Calculated properties

[r2SCAN] corundum (aluminum oxide), copper at an interstitial site, net spin 1 μB at charge 0 and 0 μB at charge -1, in a metastable form at charge -1 (remark: one charge is never the lowest (negative U); such values missed their lab check): Franck–Condon energy E_FC in final charge state 0, from the ground-state geometry of initial charge state -1 = 2.07 eV, HR factor, q = 0, starting at the q = -1 geometry = 53, 1D effective phonon energy ħΩ, charge 0, 0/-1 CCD = 34 meV, 1D effective phonon energy ħΩ, charge -1, 0/-1 CCD = 27 meV, PL FWHM (0 K, hole capture, initial charge -1) = 0.72 eV
[DD-r2SCAN] diamond (carbon), substitutional silver dopant, net spin 1 μB at charge +2 and 2 μB at charge +1 (remark: the spin is unsure; such values missed their lab check): Franck–Condon energy E_FC in final charge state +2, from the ground-state geometry of initial charge state +1 = 0.18 eV, HR factor, q = +2, starting at the q = +1 geometry = 5.4, 1D effective phonon energy ħΩ, charge +2, +2/+1 CCD = 33 meV, Franck–Condon energy E_FC in final charge state +1, from the ground-state geometry of initial charge state +2 = 0.18 eV, HR factor, q = +1, starting at the q = +2 geometry = 5.5, 1D effective phonon energy ħΩ, charge +1, +2/+1 CCD = 34 meV